Calculated properties

[CCSD(T)//ωB97X-D3(BJ)] dissociative (e,2e) ionization of gas-phase Cu(NH3) to Cu⁺ and neutral NH3 (remark: not checked against measurements): thermochemical onset at 0 K = 8.32 eV
[PBE0-D3(BJ)//ωB97X-D3(BJ)] dissociative ionization of gas-phase SnCl3(NSi2H6) by electron impact to give SnCl2(NSi2H6)⁺ + Cl + 2e⁻ (remark: not checked against measurements): thermochemical onset at 0 K = 11.48 eV
[r²SCAN-D4//ωB97X-D3(BJ)] reaction MoCl4Br(g) + e⁻ → MoCl4⁺(g) + Br⁻(g) + e⁻ (remark: not checked against measurements): thermochemical onset at 0 K = 6.79 eV
[CCSD(T)//ωB97X-D3(BJ)] gas-phase dissociative electron attachment e⁻ + GeH2(NMe2) → GeH2 + NMe2⁻ (remark: not checked against measurements): thermochemical onset at 0 K = 1.62 eV
[r²SCAN-D4//ωB97X-D3(BJ)] gas-phase dissociative ionization e⁻ + InMe2(dmp) → InMe(dmp)⁺ + CH3 + 2 e⁻, dmp: 3-dimethylaminopropyl (remark: not checked against measurements): thermochemical onset at 0 K = 7.49 eV
[r²SCAN-D4//ωB97X-D3(BJ)] gas-phase ion-pair formation e⁻ + BMe(OtBu) → B(OtBu)⁺ (as loosely held pieces) + CH3⁻ + e⁻ (remark: not checked against measurements): thermochemical onset at 0 K = 10.42 eV
[PBE0-D3(BJ)//ωB97X-D3(BJ)] the gas-phase dissociative electron attachment e⁻ + RhO(OH)2 → RhO(OH) + OH⁻ (remark: not checked against measurements): thermochemical onset at 0 K = 1.41 eV
[r²SCAN-D4//ωB97X-D3(BJ)] gas-phase dissociative ionization e⁻ + AlH3(PMe3) → AlH2(PMe3)⁺ + H + 2 e⁻ (remark: not checked against measurements): thermochemical onset at 0 K = 8.83 eV